First-principles data

ωB97M-V/SMD//B3LYP-D4 predicts that the second transition state in the aqueous cleavage of the Si-O bond of Si(OSiH3)2(CH3)-OSiH3 (a cluster model of a low-k organosilicate) by HF (3 further explicit waters, etchant at 1 mol/L, associative path; at this point: Si-O breaks and H transfer) has a Wiberg index of the scissile Si–O bond to the leaving group of 0.42, an IAO atomic charge at the Si centre of 1.80 e and an intrinsic atomic orbital (IAO) charge of the departing oxygen of -0.93 e.